Calculated properties

formula & space group & method & result \\
\hline
K$_3$InV$_2$O$_8$ & P-3m1 & DFT-r2SCAN & mean Bader basin volume (K) 18.9 Å³; mean Bader basin volume (In) 11.3 Å³; mean Bader basin volume (V) 7.4 Å³; mean Bader basin volume (O) 16.7 Å³ \\
Sc$_2$NiSi$_3$ & Fmmm & DFT-r2SCAN & mean Bader basin volume (Sc) 11.2 Å³; mean Bader basin volume (Ni) 17.4 Å³; mean Bader basin volume (Si) 19.2 Å³ \\
MnAu$_4$In & P4/mmm & DFT-r2SCAN & mean Bader basin volume (Mn) 11.4 Å³; mean Bader basin volume (Au) 20.3 Å³; mean Bader basin volume (In) 15.5 Å³ \\
BaCaPtSi$_3$ & Fmmm & DFT-r2SCAN & mean Bader basin volume (Ba) 24.9 Å³; mean Bader basin volume (Ca) 15.2 Å³; mean Bader basin volume (Pt) 29.7 Å³; mean Bader basin volume (Si) 23.4 Å³ \\
K2TlCu2Cl6 & C2/m & r²SCAN+U+rVV10 & mean Bader basin volume (K) 22.6 Å³; mean Bader basin volume (Tl) 32.4 Å³; mean Bader basin volume (Cu) 15.1 Å³; mean Bader basin volume (Cl) 33.1 Å³ \\
AgCrO$_4$ & P2$_1$/c & DFT-r2SCAN & mean Bader basin volume (Ag) 18.2 Å³; mean Bader basin volume (Cr) 7.2 Å³; mean Bader basin volume (O) 14.6 Å³ \\
LaPd$_4$In$_6$ & P-6m2 & DFT-r2SCAN & mean Bader basin volume (La) 24.4 Å³; mean Bader basin volume (Pd) 21.2 Å³; mean Bader basin volume (In) 20.1 Å³ \\
Zn$_2$Cr$_3$O$_8$ & P-1 & r²SCAN+U & mean Bader basin volume (Zn) 10.5 Å³; mean Bader basin volume (Cr) 6.8 Å³; mean Bader basin volume (O) 12.0 Å³ \\
K$_2$Au(IO$_3$)$_5$ & Cmc2$_1$ & DFT-r2SCAN & mean Bader basin volume (K) 20.3 Å³; mean Bader basin volume (Au) 19.9 Å³; mean Bader basin volume (I) 16.3 Å³; mean Bader basin volume (O) 16.5 Å³ \\
Cs$_2$Th(AsO$_4$)$_2$ & I4$_1$/amd & DFT-r2SCAN & mean Bader basin volume (Cs) 35.6 Å³; mean Bader basin volume (Th) 17.4 Å³; mean Bader basin volume (As) 8.1 Å³; mean Bader basin volume (O) 17.1 Å³ \\
Na$_3$VSiO$_4$(BO$_3$) & P2$_1$/m & r²SCAN+U & mean Bader basin volume (Na) 8.6 Å³; mean Bader basin volume (V) 6.9 Å³; mean Bader basin volume (Si) 2.8 Å³; mean Bader basin volume (B) 1.8 Å³; mean Bader basin volume (O) 16.2 Å³ \\
W$_3$PdB$_3$ & Cmcm & DFT-r2SCAN & mean Bader basin volume (W) 13.2 Å³; mean Bader basin volume (Pd) 14.0 Å³; mean Bader basin volume (B) 7.9 Å³ \\